First-principles data

Task: estimate the r2SCAN result for Zn₂IrRh₃ [P4/mmm].
Answer: N(EF) including spin-orbit coupling 0.85 per eV per atom and cohesion energy calculated with SO coupling 4.43 eV atom⁻¹

Q: What does r2SCAN give for Ca6RuO8 [Fm-3m]?
A: The volume is 14 A^3/atom.

Q: What does r²SCAN shifted to the HSE06 gap give for Rh₂PtNa₂O₆ [C2/m]?
A: The static refractive index n(0) is 2.30, the high-frequency dielectric constant ε∞ is 5.31, the optical constant n at 589 nm is 2.42, the optical anisotropy Δn in the long-wavelength limit is 0.404, the optical anisotropy Δn (589 nm) is 0.473 and the Vd is 14.

Task: estimate the r2SCAN result for PtPd₂LaP [P4/nmm].
Answer: λ_dip (reflectance) 590 nm and dip reflectance 43 %

Q: What does r2SCAN give for Rh₅Mg₃Si₆ [Pmmn]?
A: The density of electronic states at εF is 0.23 per eV per atom.

Task: estimate the r2SCAN result for LaCa₅ [Amm2].
Answer: Ca 3d projected DOS at the Fermi level (states/eV per Ca atom) 0.44, La 5d projected DOS at the Fermi level (states/eV per La atom) 1.46 and La 4f projected DOS at the Fermi level (states/eV per La atom) 0.074

Q: What does r²SCAN+rVV10 give for Ba₄SiSb₄ [P4₂/nmc]?
A: The mean Bader charge on barium atoms is 1.31 e, the mean Bader charge on silicon atoms is -0.03 e and the mean Bader charge on antimony atoms is -1.30 e.

Q: What does r2SCAN give for AgTh₃C [Cmcm]?
A: The volume is 25 A^3/atom.